Computed values

Crystal  System  Theory  Remark  Result
amorphous HfO2 slab terminated by 6.7 F per nm²  reaction F* + Hf(NMe2)4 → NMe2* + HfF(NMe2)3 (Hf(NMe2)4 = tetrakis(dimethylamido)hafnium), lateral cell area: 1.19 nm²  optB88-vdW//r2SCAN+rVV10  r2SCAN+rVV10 missed its lab check on barriers; crowded by its periodic images; one patch of a glass that a learned potential made; the slab has a lower form  transition-state energy relative to the adsorbed state 0.59 eV; energy of the transition state with respect to the separated reactants -2.16 eV
TiN(100) (clean surface)  reaction CCTBA → Co2(CO)6* + C6H10* (CCTBA = dicobalt hexacarbonyl tert-butylacetylene) at a full inhibitor layer of butanethiol (bound by BuSH → C4H9S* + ½ H2; 5.6 per nm²), less one molecule per cell,, lateral cell area: 1.78 nm²  r2SCAN+rVV10  not checked against measurements; a surface atom is drawn up, over an unknown barrier; from a constrained structure, not a true saddle; its electronic state is in doubt; the inhibitors move aside, over an unknown barrier; the reference layer relaxed to a lower form  transition-state energy relative to the adsorbed state 7.05 eV
amorphous SiO2 with 4.1 OH per nm²  reaction C4H7O2* + H2O → nPrCOOH + OH* at a full inhibitor layer of butanoic acid (bound by nPrCOOH + OH* → C4H7O2* + H2O; 3.4 per nm²), 1.45 nm² cell  r2SCAN+rVV10  this method missed its lab check on layers' densities and losses; a higher saddle may lie on the way; one patch of a glass that a learned potential made; the slab has a lower form  transition-state energy relative to the adsorbed state 0.91 eV; energy of the transition state with respect to the separated reactants 0.35 eV
amorphous WO3 with 4.1 OH per nm² (a model of tungsten's native oxide), carrying the product of Mo(PhEt)2 → Mo(PhEt)* + PhEt  reaction Mo(PhEt)* + H2 → MoH(PhEt)* + H* (with that H on an atom that held the fragment), 1.46 nm² cell  r2SCAN+rVV10  not checked against measurements; a higher saddle may lie on the way; a lower path may exist; a spin crossing wasn't calculated; one patch of a glass that a learned potential made; the precursor's own reaction is doubtful  transition-state energy relative to the adsorbed state 1.10 eV; energy of the transition state with respect to the separated reactants 0.98 eV
β-Si3N4(0001) with 6.0 OH and 6.0 NH per nm², carrying the product of O-H* + Ru(dmpd)2 → O-Ru(dmpd)* + Hdmpd  reaction Ru(dmpd)* + H2 → RuH* + Hdmpd, lateral cell area: 1.50 nm²  optB88-vdW//r2SCAN+rVV10  not checked against measurements; a spin crossing wasn't calculated; the precursor's own reaction is doubtful; the saddle may be that of another motion; the slab has a lower form  transition-state energy relative to the adsorbed state 0.33 eV; energy of the transition state with respect to the separated reactants 0.15 eV
Si0.5Ge0.5(100)-(2×1) with the dangling bond of each dimer atom saturated by one H  reaction Ge-H* + HfCp(NMe2)3 → Ge-Hf(C5H5)(NMe2)2* + HNMe2 (HfCp(NMe2)3 = (cyclopentadienyl)tris(dimethylamido)hafnium), lateral cell area: 1.22 nm²  HSE06-D3(BJ)//r2SCAN+rVV10  r2SCAN+rVV10 missed its lab check on barriers; one random arrangement of the alloy  transition-state energy relative to the adsorbed state 0.30 eV; energy of the transition state with respect to the separated reactants -0.53 eV
Si(100)-(2×1):Cl with one Cl per dimer atom  reaction Ru(PhEt)(Et-chd) → Ru(PhEt)* + Et-chd (Ru(PhEt)(Et-chd) = (1-ethyl-1,4-cyclohexadiene)(ethylbenzene)ruthenium), lateral cell area: 1.18 nm²  r2SCAN+rVV10  this method missed its lab check on barriers; a lower path may exist; a spin crossing wasn't calculated; an electron probably moves on adsorption; crowded by its periodic images  transition-state energy relative to the adsorbed state 1.86 eV
clean W(110)  reaction C6H5* + H2 → C6H6 + H* at a full inhibitor layer of C6H6 (bound by C6H6 → C6H5* + ½ H2; 2.7 per nm²), lateral cell area: 1.48 nm²  RPBE//r2SCAN+rVV10  r2SCAN+rVV10 missed its lab check on layers' densities and losses; a lower path may exist; the saddle may be that of another motion  transition-state energy relative to the adsorbed state 0.72 eV; energy of the transition state with respect to the separated reactants 0.78 eV; largest E_a from a path minimum 1.06 eV
amorphous MoO3 with 4.1 OH per nm² (a model of molybdenum's native oxide), carrying the product of MoOCl4 → MoOCl3* + Cl*  reaction MoOCl3* + H2 → MoHCl3(OH)*, lateral cell area: 1.46 nm²  HSE06-D3(BJ)//r2SCAN+rVV10  not checked against measurements; one patch of a glass that a learned potential made; the precursor's own reaction is doubtful  transition-state energy relative to the adsorbed state 2.29 eV; energy of the transition state with respect to the separated reactants 2.25 eV; E(adsorbed products) − E(separated reactants) 0.99 eV
clean Ru(0001)  reaction Ta(NtBu)(NMe2)3 → C10H26N4Ta* + H* (by C-H scission; Ta(NtBu)(NMe2)3 = (tert-butylimido)tris(dimethylamido)tantalum) at a full inhibitor layer of (dimethylamino)trimethylsilane (bound by SiMe3(NMe2) → SiC5H14N* + ½ H2; 1.9 per nm²), lateral cell area: 1.57 nm²  r2SCAN+rVV10  not checked against measurements; an unconfirmed saddle; the inhibitors move aside, over an unknown barrier  transition-state energy relative to the adsorbed state 1.43 eV
clean Co(0001)  reaction HfCpCl3 → HfCl3* + C5H5* (HfCpCl3 = trichloro(cyclopentadienyl)hafnium), lateral cell area: 0.84 nm²  optB88-vdW//r2SCAN+rVV10  r2SCAN+rVV10 missed its lab check on barriers; from a constrained structure, not a true saddle  transition-state energy relative to the adsorbed state 0.71 eV; energy of the transition state with respect to the separated reactants -1.00 eV